Computed values

Crystal & Space group & Theory & Result \\
\hline
CsLaHgCl6 & P-31c & r²SCAN+rVV10 & average Bader volume per Cs atom 39.9 Å3; average Bader volume per La atom 21.0 Å3; average Bader volume per Hg atom 19.9 Å3; average Bader volume per Cl atom 35.4 Å3 \\
La2CuAu3Zn4 & P-4m2 & r2SCAN & average Bader volume per La atom 22.6 Å3; average Bader volume per Cu atom 17.2 Å3; average Bader volume per Au atom 26.0 Å3; average Bader volume per Zn atom 15.2 Å3 \\
GeSi15 & P-1 & r2SCAN & average Bader volume per Ge atom 22.8 Å3; average Bader volume per Si atom 20.1 Å3 \\
BaSrCu$_{4}$Si$_{2}$ & No. 187 & r2SCAN & average Bader volume per Ba atom 29.3 Å3; average Bader volume per Sr atom 20.7 Å3; average Bader volume per Cu atom 16.9 Å3; average Bader volume per Si atom 22.6 Å3 \\